Simulation summary

| formula | case | theory | remark | result |
|---|---|---|---|---|
| amorphous multicomponent oxide with In, Ga and Zn cations in a mole ratio of 1:1:4 | O atom (bonded to 1 In and 2 Zn; 3.01 Å from the defect) at an O vacancy holding two H (charge 0; as two H on metals; the missing O was bonded to 1 In, 1 Ga and 2 Zn; nearest metals Ga at 1.8 Å, Zn at 2.1 Å, In at 2.4 Å, Zn at 2.6 Å and Ga at 3.3 Å) | HSE06 on r2SCAN geometries | such values missed their lab check; a learned potential made the glass | quadrupole coupling C_Q of ¹⁷O 5.86 MHz |
| amorphous ternary oxide containing gallium and zinc in a mole ratio of 1 to 5 | O atom (bonded to 1 Ga and 3 Zn; 3.56 Å from the defect) at interstitial H (charge -1; as a hydroxyl; nearest metals Zn at 2.4 Å, Ga at 2.4 Å, Zn at 2.5 Å, Zn at 2.7 Å and Zn at 2.7 Å) | LAK on r2SCAN geometries | such values missed their lab check; a learned potential made the glass; metals trap two of the electrons, and in HSE06 such forms are almost never as stable as charge +1; includes a lasting rearrangement of the glass | quadrupole coupling C_Q of ¹⁷O 3.13 MHz |
| amorphous In-Ga-Zn oxide (In:Ga:Zn = 5:1:6) | O atom (of a hydroxyl; neighbours Zn at 2.05 Å (which has 4 O), In at 2.18 Å (6 O), In at 2.22 Å (5 O); H at 1.020 Å; 1.02 Å from the defect) at interstitial H (charge +1; as a hydroxyl; nearest metals Zn at 2.2 Å, In at 2.5 Å, Zn at 2.5 Å, In at 2.5 Å and In at 2.6 Å) | HSE06 on r2SCAN geometries | such values missed their lab check; a learned potential made the glass | quadrupole coupling C_Q of ¹⁷O -3.18 MHz; field-gradient asymmetry η 0.48 |
| amorphous ternary oxide containing indium and gallium in a mole ratio of 1 to 2 | O atom (bonded to 2 In and 2 Ga; 3.02 Å from the defect) at an O vacancy (charge +2; the missing O was bonded to 1 In and 2 Ga; nearest metals Ga at 1.8 Å, In at 2.1 Å, Ga at 2.6 Å, Ga at 3.2 Å and In at 3.3 Å) | LAK on r2SCAN geometries | such values missed their lab check; a learned potential made the glass; includes a lasting rearrangement of the glass; the sign means little, as η is near 1 | quadrupole coupling C_Q of ¹⁷O -1.52 MHz |
| amorphous multicomponent oxide with In, Ga and Zn cations in a mole ratio of 1:4:1 | O atom (bonded to 1 Ga and 2 Zn; 2.73 Å from the defect) at an O vacancy (charge +2; the missing O was bonded to 2 Ga and 1 Zn; nearest metals Ga at 2.3 Å, Zn at 2.4 Å, Ga at 2.6 Å, Ga at 3.5 Å and Ga at 3.6 Å) | HSE06 on r2SCAN geometries | such values missed their lab check; a learned potential made the glass | quadrupole coupling C_Q of ¹⁷O 5.22 MHz |
| amorphous In-Ga-Zn oxide (In:Ga:Zn = 3:2:1) | O atom (bonded to 2 In, 1 Ga and 1 Zn; 3.93 Å from the defect) at interstitial H (charge -1; as a hydroxyl; nearest metals Ga at 2.4 Å, Ga at 2.5 Å, In at 2.6 Å, In at 2.9 Å and Ga at 3.3 Å) | DFT (r2SCAN) | such values missed their lab check; a learned potential made the glass; metals trap two of the electrons, and in HSE06 such forms are almost never as stable as charge +1 | quadrupole coupling C_Q of ¹⁷O 3.07 MHz; field-gradient asymmetry η 0.52 |
| amorphous ternary oxide containing indium and gallium in a mole ratio of 3 to 1 | O atom (bonded to 3 In and 1 Ga; 2.91 Å from the defect) at an O vacancy holding two H (charge +2; as one H on metal and a hydroxyl; the missing O was bonded to 4 In; nearest metals In at 2.2 Å, In at 2.2 Å, In at 2.2 Å, In at 2.7 Å and In at 3.8 Å) | HSE06 on r2SCAN geometries | such values missed their lab check; a learned potential made the glass; the sign means little, as η is near 1 | quadrupole coupling C_Q of ¹⁷O 3.31 MHz |
| amorphous ternary oxide containing indium and gallium in a mole ratio of 2 to 1 | O atom (bonded to 1 In and 2 Ga at 1.88 to 2.14 Å), no defects, quench #7 | HSE06 on r2SCAN geometries | such values missed their lab check; a learned potential made the glass | quadrupole coupling C_Q of ¹⁷O 5.94 MHz |
| amorphous ternary oxide containing indium and gallium in a mole ratio of 1 to 1 | O atom (bonded to 2 In and 1 Ga; 3.54 Å from the defect) at interstitial H (charge +1; as a hydroxyl; nearest metals Ga at 2.4 Å, Ga at 2.5 Å, Ga at 2.5 Å, Ga at 2.6 Å and In at 3.2 Å) | DFT (r2SCAN) | such values missed their lab check; a learned potential made the glass | quadrupole coupling C_Q of ¹⁷O 7.01 MHz; field-gradient asymmetry η 0.19 |
| amorphous In-Ga-Zn oxide (In:Ga:Zn = 1:2:1) | O atom (bonded to 3 Ga; 3.26 Å from the defect) at interstitial H (charge -1; as a hydroxyl; nearest metals Ga at 2.4 Å, Ga at 2.5 Å, In at 3.1 Å, Ga at 3.3 Å and Ga at 3.3 Å) | HSE06 on r2SCAN geometries | such values missed their lab check; a learned potential made the glass; metals trap two of the electrons, and in HSE06 such forms are almost never as stable as charge +1; includes a lasting rearrangement of the glass | quadrupole coupling C_Q of ¹⁷O 6.12 MHz |
| amorphous ternary oxide containing indium and zinc in a mole ratio of 1 to 2 | O atom (bonded to 2 In and 2 Zn at 2.04 to 2.13 Å), no defects, quench #5 | HSE06 on r2SCAN geometries | such values missed their lab check; a learned potential made the glass | quadrupole coupling C_Q of ¹⁷O -1.73 MHz |
| amorphous multicomponent oxide with In, Ga and Zn cations in a mole ratio of 3:1:1 | O atom (bonded to 2 In, 1 Ga and 1 Zn at 1.80 to 2.23 Å), no defects, quench #7 | DFT (r2SCAN) | such values missed their lab check; a learned potential made the glass | quadrupole coupling C_Q of ¹⁷O -3.53 MHz; field-gradient asymmetry η 0.52 |
| amorphous Ga-Zn oxide (Ga:Zn = 1:1) | O atom (bonded to 2 Ga and 1 Zn; 3.13 Å from the defect) at interstitial H (charge +1; as a hydroxyl; nearest metals Ga at 2.4 Å, Zn at 2.5 Å, Ga at 2.6 Å, Zn at 3.1 Å and Zn at 3.1 Å) | HSE06 on r2SCAN geometries | such values missed their lab check; a learned potential made the glass; includes a lasting rearrangement of the glass | quadrupole coupling C_Q of ¹⁷O 5.32 MHz |
| a-Ga2O3 | O atom (bonded to 4 Ga; 3.48 Å from the defect) at interstitial H (charge -1; as H on metal; nearest metals Ga at 1.6 Å, Ga at 2.8 Å, Ga at 2.9 Å, Ga at 3.0 Å and Ga at 3.2 Å) | HSE06 on r2SCAN geometries | such values missed their lab check; a learned potential made the glass; usually not the lowest form at this charge; the sign means little, as η is near 1 | quadrupole coupling C_Q of ¹⁷O -2.83 MHz |
| amorphous ternary oxide containing gallium and zinc in a mole ratio of 2 to 1 | O atom (bonded to 2 Ga and 1 Zn; 2.78 Å from the defect) at an O vacancy (charge 0; the missing O was bonded to 2 Ga and 1 Zn; nearest metals Ga at 1.5 Å, Ga at 1.7 Å, Zn at 2.6 Å, Zn at 3.2 Å and Ga at 3.6 Å) | DFT (r2SCAN) | such values missed their lab check; a learned potential made the glass | quadrupole coupling C_Q of ¹⁷O 5.82 MHz; field-gradient asymmetry η 0.33 |
| amorphous ternary oxide containing indium and gallium in a mole ratio of 1 to 5 | O atom (bonded to 3 Ga at 1.84 to 2.03 Å) (the lower in coupling of 2 such), no defects, quench #3 | HSE06 on r2SCAN geometries | such values missed their lab check; a learned potential made the glass | quadrupole coupling C_Q of ¹⁷O 4.75 MHz |
| a-InGaZnO4 at a low density of 4.75 g/cm³ | O atom (bonded to 1 Ga and 2 Zn; 3.59 Å from the defect) at an O vacancy (charge 0; the missing O was bonded to 2 In and 1 Ga; nearest metals In at 1.5 Å, Ga at 1.7 Å, Zn at 2.5 Å, In at 2.7 Å and Ga at 3.0 Å) | DFT (r2SCAN) | such values missed their lab check; a learned potential made the glass; includes a lasting rearrangement of the glass; the sign means little, as η is near 1 | quadrupole coupling C_Q of ¹⁷O 4.76 MHz; field-gradient asymmetry η 0.90 |
| amorphous ternary oxide containing gallium and zinc in a mole ratio of 1 to 2 | O atom (bonded to 1 Ga and 3 Zn at 1.84 to 2.05 Å), no defects, quench #4 | HSE06 on r2SCAN geometries | such values missed their lab check; a learned potential made the glass | quadrupole coupling C_Q of ¹⁷O -2.22 MHz |
| amorphous multicomponent oxide with In, Ga and Zn cations in a mole ratio of 10:1:1 | O atom (bonded to 4 In; 3.87 Å from the defect) at an O vacancy holding two H (charge 0; as two H on metals; the missing O was bonded to 3 In and 1 Ga; nearest metals Ga at 1.8 Å, In at 2.3 Å, In at 2.4 Å, In at 2.5 Å and In at 3.6 Å) | DFT (r2SCAN) | such values missed their lab check; a learned potential made the glass; includes a lasting rearrangement of the glass | quadrupole coupling C_Q of ¹⁷O -2.68 MHz; field-gradient asymmetry η 0.82 |
| amorphous multicomponent oxide with In, Ga and Zn cations in a mole ratio of 2:3:1 | O atom (bonded to 2 Ga and 1 Zn; 2.95 Å from the defect) at interstitial H (charge -1; as H on metal; nearest metals Ga at 1.6 Å, Ga at 2.3 Å, Ga at 2.5 Å, Ga at 2.7 Å and Ga at 3.0 Å) | HSE06 on r2SCAN geometries | such values missed their lab check; a learned potential made the glass; usually not the lowest form at this charge | quadrupole coupling C_Q of ¹⁷O 3.33 MHz |
| amorphous ternary oxide containing gallium and zinc in a mole ratio of 5 to 1 | O atom (bonded to 2 Ga and 1 Zn at 1.84 to 1.99 Å), no defects, quench #7 | DFT (r2SCAN) | such values missed their lab check; a learned potential made the glass | quadrupole coupling C_Q of ¹⁷O 5.00 MHz; field-gradient asymmetry η 0.80 |
| amorphous In-Zn oxide (In:Zn = 1:1) | O atom (bonded to 2 In and 2 Zn; 3.79 Å from the defect) at interstitial H (charge -1; as H on metal; nearest metals Zn at 1.7 Å, Zn at 1.8 Å, Zn at 2.8 Å, Zn at 3.1 Å and In at 3.5 Å) | LAK on r2SCAN geometries | such values missed their lab check; a learned potential made the glass; usually not the lowest form at this charge | quadrupole coupling C_Q of ¹⁷O 2.53 MHz |
| amorphous multicomponent oxide with In, Ga and Zn cations in a mole ratio of 4:2:3 | O atom (bonded to 1 In, 1 Ga and 1 Zn; 3.72 Å from the defect) at an O vacancy with one H 2.2 Å away (charge -1; as H on metal; the missing O was bonded to 1 In, 1 Ga and 2 Zn; the metals nearest to the vacant site are Zn at 1.4 Å, Ga at 1.5 Å, Zn at 2.0 Å, In at 2.4 Å and Zn at 3.4 Å) | DFT (r2SCAN) | such values missed their lab check; a learned potential made the glass; it may ionize in a larger cell; metals trap two of the electrons, and in HSE06 such forms are almost never as stable as charge +1 | quadrupole coupling C_Q of ¹⁷O 4.29 MHz; field-gradient asymmetry η 0.72 |
| amorphous multicomponent oxide with In, Ga and Zn cations in a mole ratio of 2:1:1 | O atom (bonded to 1 In, 2 Ga and 1 Zn; 2.62 Å from the defect) at interstitial H (charge -1; as H on metal; nearest metals Ga at 1.6 Å, In at 2.6 Å, Ga at 2.7 Å, Zn at 2.7 Å and Ga at 2.8 Å) | HSE06 on r2SCAN geometries | such values missed their lab check; a learned potential made the glass; usually not the lowest form at this charge | quadrupole coupling C_Q of ¹⁷O 2.18 MHz |
| amorphous multicomponent oxide with In, Ga and Zn cations in a mole ratio of 1:1:2 | O atom (bonded to 2 In and 2 Zn; 3.63 Å from the defect) at an O vacancy holding one H (charge +1; as H on metal; the missing O was bonded to 1 Ga and 2 Zn; nearest metals Ga at 1.9 Å, Zn at 1.9 Å, Zn at 2.5 Å, Ga at 3.3 Å and Zn at 3.4 Å) | LAK on r2SCAN geometries | such values missed their lab check; a learned potential made the glass | quadrupole coupling C_Q of ¹⁷O 3.16 MHz |
| amorphous multicomponent oxide with In, Ga and Zn cations in a mole ratio of 5:1:3 | O atom (bonded to 2 In and 1 Ga; 2.88 Å from the defect) at an O vacancy (charge 0; the missing O was bonded to 2 In, 1 Ga and 1 Zn; nearest metals In at 1.7 Å, In at 1.9 Å, Zn at 2.6 Å, Ga at 3.2 Å and Ga at 3.3 Å) | LAK on r2SCAN geometries | such values missed their lab check; a learned potential made the glass | quadrupole coupling C_Q of ¹⁷O 4.82 MHz |
| amorphous multicomponent oxide with In, Ga and Zn cations in a mole ratio of 1:3:6 | O atom (bonded to 2 In and 2 Zn; 2.53 Å from the defect) at an O vacancy (charge +2; the missing O was bonded to 1 In, 1 Ga and 2 Zn; nearest metals Ga at 2.2 Å, Zn at 2.2 Å, Zn at 2.3 Å, In at 2.5 Å and Zn at 2.9 Å) | HSE06 on r2SCAN geometries | such values missed their lab check; a learned potential made the glass | quadrupole coupling C_Q of ¹⁷O 5.61 MHz |
| amorphous ternary oxide containing indium and zinc in a mole ratio of 1 to 5 | O atom (bonded to 4 Zn; 2.97 Å from the defect) at an O vacancy holding one H (charge -1; as H on metal; the missing O was bonded to 1 In and 3 Zn; nearest metals Zn at 1.8 Å, Zn at 2.0 Å, Zn at 2.2 Å, In at 2.7 Å and Zn at 3.0 Å) | LAK on r2SCAN geometries | such values missed their lab check; a learned potential made the glass; it may ionize in a larger cell; metals trap two of the electrons, and in HSE06 such forms are almost never as stable as charge +1; includes a lasting rearrangement of the glass | quadrupole coupling C_Q of ¹⁷O 3.08 MHz |
| amorphous In-Zn oxide (In:Zn = 1:3) | O atom (bonded to 4 Zn; 3.41 Å from the defect) at an O vacancy (charge 0; the missing O was bonded to 1 In and 3 Zn; nearest metals Zn at 1.6 Å, Zn at 1.8 Å, Zn at 1.8 Å, In at 2.6 Å and Zn at 3.1 Å) | HSE06 on r2SCAN geometries | such values missed their lab check; a learned potential made the glass | quadrupole coupling C_Q of ¹⁷O -2.13 MHz |